First-principles data

With r2SCAN+rVV10, we obtain for uranyl chloride [#62] a net magnetic moment of 0.00 μB per atom. With HSE06, we obtain for dysprosium protactinium oxide (DyPaO4) [#88] (remark: 4f levels left out) a theoretical band gap of 4.76 eV. With r2SCAN, we obtain for niobium manganese cobalt silicide (NbMnCo3Si) [#160] a largest atomic moment of 3.58 μB, a magnetisation of 1.06 T, a size of the spin polarisation at Fermi level of 37 % and a lead of parallel spins over the best other order of 37 meV per magnetic atom. With r2SCAN+rVV10, we obtain for an Y3CaSb4S12(101) slab [#6] a surface energy of 0.48 J/m². Calculations on GeSi2Te4SeS [#24] with an optimally tuned hybrid with spin-orbit coupling yield a theoretical band gap of 1.83 eV. With r2SCAN, we obtain for the (311) surface plane of Zr-Sn compound ZrSn2 [#70] an adsorption energy of whole H2 in r2SCAN of -0.43 eV. With r2SCAN+rVV10, we obtain for the (0001) surface plane of cesium silver platinum selenide (CsAgPt3Se4) [#191] a surface energy of 0.24 J/m². With r2SCAN+rVV10, we obtain for Al12Zn6CrMoW4 [#6] a net magnetic moment of 0.00 μB per atom. Calculations on CeTh3O8 [Pm-3m] with r2SCAN yield a density of 9.30 g/cm³, an energy above competing phases of 7 meV/atom and a cohesive energy of 7.78 eV/atom. With r2SCAN, we obtain for strontium aluminum carbide (SrAl2C2) [#164] a formation energy of -0.22 eV per atom. Calculations on Sn4ZrGaLuO13 [#12] with HSE06 yield a formation energy of -2.21 eV per atom. With RPBE, we obtain for the (100) surface plane of copper hafnium sulfide (CuHf4S8) [#216] an adsorption energy of OH by RPBE of -0.97 eV. Calculations on Ca3Zn4 [Immm] with r2SCAN yield a volume of 24.3 Å³ per atom. With HSE06, we obtain for AlB3C3 [R-3c] a theoretical least direct gap of 1.83 eV. Calculations on the (100) surface plane of titanium molybdenum nitride (Ti10Mo6N15) [#229] (slab: large) with r2SCAN yield an adsorption energy of H by r2SCAN of -0.64 eV, an adsorption energy of N by r2SCAN of -1.39 eV and an adsorption energy of H less that of N by r2SCAN of 0.75 eV. Calculations on Zn2Cu6Os6Ru3NiH2 [#156] with r2SCAN yield a formation energy of 0.04 eV per atom. With r2SCAN, we obtain for Ti7MoN8 [P63/mmc] a volume of 9.5 Å³ per atom. With r2SCAN+rVV10, we obtain for AlIn2O4F [#62] a theoretical band gap of 2.45 eV. With r2SCAN, we obtain for cobalt aluminum oxide (CoAlO3) [#161] a shear modulus of 166 GPa and a Young's modulus of 411 GPa. Calculations on BaCsHO [#216] with r2SCAN yield a net magnetic moment of 0.00 μB per atom. With r2SCAN, we obtain for BiAsO3 [#14] a net magnetic moment of 0.00 μB per atom. Calculations on the (01-2) surface of Cs12Ag5BiCuV5Te24 [P1] with r2SCAN+rVV10 (remark: perhaps lowered by a distortion) yield a surface energy of 0.22 J/m². With r2SCAN, we obtain for the point defect V_N^{×} in calcium silicon nitride [#122] (nitrogen chemical potential at its upper limit) a formation energy of 5.06 eV. Calculations on silver gallium oxide (Ag5Ga6O12) [#11] with r2SCAN yield a formation energy of -1.42 eV per atom. With r2SCAN, we obtain for the Zr-Be-Al compound Zr2BeAl3 [#166] a volume of 16.6 Å³ per atom. Calculations on CdZn3N2H4F6 [#31] with HSE06 yield a formation energy of -1.53 eV per atom. With r2SCAN+rVV10, we obtain for Rb4SeS5 [#26] a formation energy of -0.98 eV per atom. Calculations on the (001) surface plane of Fe-Ir-Al compound Fe4Ir3Al [#71] (slab: large) with r2SCAN yield an adsorption energy of O by r2SCAN of -0.19 eV. With r2SCAN, we obtain for beta-chromium phosphate a shear modulus of 89 GPa and a Young's modulus of 218 GPa. With r2SCAN, we obtain for the (0001) surface plane of scandium mercury boride (Sc5Hg2B8) [#166] an adsorption energy of O by r2SCAN of 1.63 eV. Calculations on Cd3HgGe2Si2P8 [#81] with r2SCAN yield a density of 4.69 g/cm³, an energy above competing phases of 3 meV/atom and a cohesive energy of 3.18 eV/atom. With r2SCAN+rVV10, we obtain for SrAgTeF [P4/nmm] a formation energy of -2.17 eV per atom.